Computed values

Crystal & Symmetry & Case & Method & Remark & Surface formation energy [J m⁻²] \\
\hline
rock-salt AgCl & Fm-3m & (001) surface, 8.2 Å film & DFT-LDA & doubtful: it includes the strain energy of another functional's geometry & 0.3 \\
orthorhombic B₃N₂P(100) surface & Imm2 & slab thickness = 4.1 Å & DFT-LDA & - & 1.9 \\
rhombohedral LaAlO3 & R-3c & (11-20) surface, 10.8 Å film & PET-MAD-S 1.6 (machine-learned potential) & - & 1.6 \\
monoclinic YSc₂In₂N₅(110) surface & C2/m & slab thickness = 9.4 Å & DFT (PBE) & - & 1.8 \\
NbWB2 & Amm2 & (010) surface, 4.8 Å film & DFT-LDA & - & 4.3 \\
Si2CGe & Pmn21 & (100) surface, 6.8 Å film & DFT-LDA & doubtful: it includes the strain energy of another functional's geometry & 1.4 \\
WMo & Cmmm & (100) surface, 6.3 Å film & vdW-DF-cx & doubtful: it includes the strain energy of another functional's geometry & 4.2 \\
monoclinic In₂AlPAs₂(010) surface & Cm & slab thickness = 8.3 Å & PET-MAD-S 1.6+D3(BJ) (machine-learned potential) & - & 0.8 \\
YScAlN3 & P3m1 & (11-20) surface, 9.5 Å film & DFT (PBE) & doubtful: it includes the strain energy of another functional's geometry & 1.8 \\
corundum-type Ti2O3 & R-3c & (0001) surface, 9.3 Å film & DFT (PBEsol) & - & 1.8 \\
monoclinic Nb₆C₅(110) surface & C2/m & slab thickness = 13.6 Å & PET-OMAD-S (machine-learned potential) & - & 2.8 \\
rock salt LuBi(001) surface & Fm-3m & slab thickness = 6.2 Å & DFT (PBEsol) & doubtful: it includes the strain energy of another functional's geometry & 0.6 \\
cubic W₄GaS₈(001) surface & F-43m & slab thickness = 4.9 Å & DFT (PBEsol) & doubtful: it includes the strain energy of another functional's geometry & 0.7 \\
hexagonal BiCu(11-20) surface & P6₃/mmc & slab thickness = 11.1 Å & DFT (PBE) & - & 0.6 \\
monoclinic PdNiSi₂(100) surface & P2₁ & slab thickness = 9.0 Å & DFT (PBE) & doubtful: it includes the strain energy of another functional's geometry & 0.7 \\
orthorhombic CsI₃(001) surface & Pnma & slab thickness = 15.7 Å & PW91 & doubtful: it includes the strain energy of another functional's geometry & 0.1 \\